DFT results

Cl on O's site next to N on O's site in monoclinic ZrO2 (space group P21/c) (charge +3, spin 1/2, on the O site with 3 Zr at a mean 2.09 Å and the O site with 3 Zr at a mean 2.09 Å, about C1 symmetry, nucleus: Zr with 7 O at 2.07 to 2.29 Å, 3.02 Å from the atom with the most spin) was studied in PBEsol on HSE06 geometries (remark: the isotropic part is numerically unsure by about 3 MHz; the isotropic part lacks core polarization), where its ⁹¹Zr Fermi contact term A_iso equals -14.0 MHz.
An ordered monolayer of the carboxylic acid C12H24O3 (R-COOH → RCOO* + ½ H2, R = 11-hydroxyundecyl) on clean TiN(100) surface (Γ = 4.48 molecules nm⁻², 2/cell) was studied in rev-vdW-DF2 (remark: not checked against measurements), where its reaction energy per molecule relative to the uncoated surface and gas-phase molecules (negative = favorable) equals -3.24 eV, its grafting energy per unit area from the vapour onto the ungrafted surface (negative = favourable) equals -14.5 eV/nm² and its work function Φ of the uncoated substrate equals 3.19 eV.
The recoil ejection of GeH from the surface of (2×1)-reconstructed Si0.5Ge0.5(100) surface with every dimer atom capped by a single H (kick 50° from the outward normal at a random open azimuth to the group GeH as a whole, which has 2 Ge-Ge and 1 Ge-Si bonds to the surface and whose Ge lies 1.45 Å below the highest atom, 1.22 nm² cell at 0 K) was studied in HSE06 on r²SCAN geometries (remark: not checked against measurements), where its energy required to fully detach neutral GeH without re-optimisation of either fragment equals 6.12 eV.
Boron-site silicon in h-boron nitride (space group P6_3/mmc) (at the measured lattice, charge 0, spin 1/2, about C3v symmetry, nucleus: B with 3 N at 1.43 to 1.46 Å, 2.63 Å from the atom with the most spin, mean of 6 alike) was studied in DD-PBE0 on HSE06 geometries, where its isotropic ¹¹B hyperfine coupling constant equals -1.58 MHz, its A_dip(¹¹B) (A∥ = A_iso + 2A_dip) equals -0.71 MHz, its nuclear quadrupole coupling constant of ¹¹B equals 3.70 MHz and its net spin within the atom's Voronoi cell equals 0.008 electrons.
An In atom (with a share of the trapped electrons; neighbours O at 2.10, 2.11, 2.23 and 2.25 Å; nearest metal In at 2.88 Å; 2.35 Å from the defect) at an O vacancy with one H 2.5 Å away (charge -1; as H on metal; the missing O was bonded to 3 In; the metals nearest to the vacant site are In at 1.9 Å, In at 2.2 Å, In at 2.4 Å, In at 2.5 Å and Ga at 3.6 Å) in In-Ga-Zn oxide (amorphous, 5:1:6 metal atomic ratio) was studied in r²SCAN ΔSCF (remark: not checked against measurements; a learned potential made the glass; it may ionize in a larger cell; metals trap two of the electrons, and in HSE06 such forms are almost never as stable as charge +1; includes a lasting rearrangement of the glass; without the cell's charged background, about 0.2 eV higher per unit of positive charge), where its In 3d core-level binding energy shift relative to the In average in the defect-free film equals -0.12 eV.
Within DD-RSH-CAM, germanium-site silicon in Ge4SeS3 (space group P-1) (ordered-alloy cell, site 2i, S coordination number 3, mean interatomic distance to these S atoms 2.44 Å) is found to have a shortest Si–S bond length, q = +1 of 2.21 Å and a Si dopant offset from the lattice site at q = +1 of 0.20 Å.
Gallium-site gold in GaAl7N8 (space group Cm) (ordered phase of the alloy) was studied in r²SCAN with HSE06 band edges, where its zero-phonon transition energy for hole capture by the q = -2 defect equals 2.83 eV, its Franck-Condon shift dFC for capture of a hole by a center of charge -2 equals 0.51 eV, its mean energy of the phonons coupled to hole capture by a centre of charge -2 equals 72 meV, its S (Huang–Rhys, lower bound) for h⁺ capture at q = -2 equals 7.1, its crossing-point barrier for nonradiative multiphonon hole capture by the center in charge state -2 equals 2.62 eV and its 300 K emission peak width (FWHM) for capture of a VBM hole by the -2 charge state equals 0.48 eV.
Within r²SCAN molecular dynamics, one impact of a neutral 25 eV Kr atom on WSe2 in the monolayer limit (incident along the normal, aimed at a point 0.1 Å from the highest W atom, on a line that passes 1.84 Å from Se at the top and 1.87 Å from Se at the top, slab at 0 K, at the moment of the greatest force on the projectile) (remark: one trajectory, not a mean) is found to have a total force on the impinging particle of 19.8 eV/Å, an instantaneous distance of the projectile from the nearest selenium atom of 2.17 Å, an instantaneous penetration depth of the projectile from the topmost host atom (negative above it) of -0.86 Å and a projectile KE of 8.04 eV.
Mn_5 on fully CH3-terminated Si(111) (one CH3 on each top Si atom) (best structure from the search, no reaction with the substrate) was studied in DFT (PBEsol) (remark: the same calculation in r2SCAN+rVV10 missed its lab check; may include a change of the surface itself; includes a change of depth between the clusters; rests on an intact structure that is metastable against reacting with the surface; a cluster changed between flat and heaped in this method; the flat form may be barely stable, or a saddle; its magnetic state differs between methods), where its ΔE of fission into supported clusters of size 3 and 2 equals 1.05 eV.
Within DFT (PBEsol), 4-atom Mn nanocluster on adsorbate-free beta-Si3N4(0001) (best structure from the search, no reaction with the substrate) (remark: the same calculation in r2SCAN+rVV10 missed its lab check; its magnetic state differs between methods; the surface is metastable, as it has a lower form; the flat form isn't level) is found to have a −E_form per atom of the adsorbed cluster, relative to isolated adatoms (positive = stable) of -0.48 eV, a cluster binding energy per atom with respect to atoms in vacuum (> 0 if bound) of 4.31 eV and a ΔE of fission into supported clusters of size 2 and 2 of -0.22 eV.
the elementary step CCH2CHCCCHCHC* + * → CH2CHCCCHCHC* + C* on Ir(100) was studied in RPBE//rev-vdW-DF2, where its activation energy from the adsorbed reactant equals 1.70 eV.
Within ωB97X-D3(BJ), the gas-phase protolysis MoCp2Cl2 + N2H4 → Mo(NH2NH)CpCl2 + CpH is found to have a reacting Mo-C bond length in reactant 1 of 2.22 Å, a BO_Mayer(Mo–C) of the reacting bond in reactant 1 of 2.61, a Hirshfeld partial charge on the Mo atom of the first reactant of 0.50 e, a length of the reacting H–N bond in the second reactant of 1.02 Å and a Mayer bond index for the H-N bond that reacts in the second reactant of 0.99.
Within r²SCAN on PBEsol geometries, randomly distributed substitutional Sb on Si sites in TiSi2 (titanium disilicide) (space group Fddd) (c = 11.9/100 per lattice site, or 18% relative to Si sites only) is found to have an approximate relative contribution of titanium to the PDOS at EF of 81 %, an approximate relative contribution of silicon to the PDOS at EF of 15 % and an approximate relative contribution of antimony to the PDOS at EF of 5 %.
Within rev-vdW-DF2, Ni(CH3CH(CH2)NCHCHNCH(CH3)CH3)(iPr-dad) adsorbed on Al-terminated NiAl(100) (iPr-dad: 1,4-diisopropyl-1,4-diazabutadiene) is found to have a sum of net atomic Bader charges over the adsorbate of -4.11 e, a ΔΦ (after minus before adsorption) at one adsorbate per 1.49 nm² of -1.02 eV and a highest harmonic wavenumber of the adsorbate of 3010 cm⁻¹.
Al on Si's site next to B on Si's site in Si2N2O (space group Cmc21) (charge -1, spin 1/2, about C1 symmetry, nucleus: B with 1 O at 1.46 Å and 3 N at 1.57 to 1.62 Å, part of the defect, 1.62 Å from the atom with the most spin) was studied in HSE06 hybrid DFT (remark: in a test radical the isotropic part was over 25% off the all-electron value), where its isotropic ¹¹B hyperfine coupling constant equals -15.0 MHz and its A_dip(¹¹B) (A∥ = A_iso + 2A_dip) equals 2.22 MHz.
splitting of CH3NH2* into CH3* + NH2* on the mixed aluminum/ruthenium-terminated RuAl(110) surface was studied in rev-vdW-DF2 (remark: this method missed its lab check), where its activation energy from the adsorbed reactant equals 2.08 eV and its ETS relative to the gas-phase reactant equals 0.84 eV.
The band of the Si-O stretch of OH bonded to Hf and Si (mixed with the torsion of OH bonded to Si; 2 modes per cell) at the reacting site before the step Hf-O-H* + ZrCl4 → Hf-O-ZrCl3* + HCl (earlier: HfCl4 binds at O-H and loses Cl as HCl, then H2O replaces the grafted group's Cl with OH, releasing HCl (three times)) on α-cristobalite SiO2(101) with 4.9 single silanols per nm² (1.6 nm² cell) was studied in DFT (PBEsol) (remark: not checked against measurements; rough, from few k-points), where its IR intensity per cell summed over both in-plane directions equals 240 km/mol.
An In atom (bonded to 5 O and 1 H; to 5 O without the defect; 2.25 Å from the defect) at interstitial H (charge -1; as H on metal; nearest metals Ga at 1.7 Å, In at 2.3 Å, Ga at 2.9 Å, Ga at 3.2 Å and In at 3.3 Å) in amorphous In-Ga-O with In:Ga = 3:1 was studied in r2SCAN meta-GGA (remark: such values missed their lab check, which had only other elements; a learned potential made the glass; usually not the lowest form at this charge), where its ¹¹⁵In nuclear quadrupole coupling constant (C_Q) equals -119 MHz and its quadrupolar asymmetry parameter ηQ equals 0.73.
Mg diffusion in bulk Cu was studied in r²SCAN+rVV10 (remark: the same calculation in r2SCAN missed its lab check), where its energy of substitutional Mg relative to the lowest-energy Mg configuration there equals 0.00 eV and its energy difference between the substitutional Mg–vacancy pair on Cu sites and the most stable state of Mg there equals 1.11 eV.
Within RPBE//rev-vdW-DF2, the surface step SiH2I2* → SiHI2* + H* on the Si-terminated (011) facet of MnP-structured RhSi (axis convention b < a < c) at 12.6 Si/nm² precoverage (slab cell with a surface area of 1.58 nm²) (remark: the search may have missed a lower arrangement of the layer; it binds differently on the clean surface; the clean surface's value is doubtful) is found to have a change in transition-state energy from the clean surface, with both energies relative to the gas of 0.54 eV.
Within r²SCAN+rVV10//rev-vdW-DF2, the cyclo[CH(CH3)CH2CH2CH2CH2]* → cyclo[C(CH3)CH2CH2CH2CH2]* + H* step on D0₂₃-ZrAl3(110) (Al termination) (remark: not checked against measurements) is found to have an energy of reaction with all species adsorbed separately of 0.26 eV.
W on Hf's site near the interface of amorphous HfO2 on monolayer WS2 (2.2 Å into the amorphous HfO2 from interface 1, at a site bonded to 7 O) was studied in HISS (remark: one site in one model; shallow levels aren't counted; its depth differs with its charge), where its stable defect charge at EF = EV of 1L-WS2 equals 2 e and its stable defect charge at EC − EF = 0 in 1L WS2 equals 1 e.
Within HSE06 on r²SCAN geometries, an O atom (bonded to 1 In and 2 Ga; 3.42 Å from the defect) at interstitial H (charge -1; as H on metal; nearest metals In at 1.8 Å, Ga at 2.3 Å, Ga at 2.5 Å, In at 3.0 Å and In at 3.1 Å) in amorphous In-Ga-O with In:Ga = 1:2 (remark: such values missed their lab check; a learned potential made the glass; usually not the lowest form at this charge) is found to have a ¹⁷O QCC (C_Q) of 6.06 MHz.
the aqueous cleavage of the Si-O bond of Si(CH3)2(OH)-OSi(OH)3 (a cluster model of a low-k organosilicate) by HF with H3PO4 (3 further explicit waters, etchant at 1 mol/L, its parts already together, associative path) was studied in ωB97M-V/SMD//B3LYP-D4 (remark: this method missed its lab check), where its electronic energy of the post-reaction complex with respect to the separated reactants equals -68.3 kJ/mol.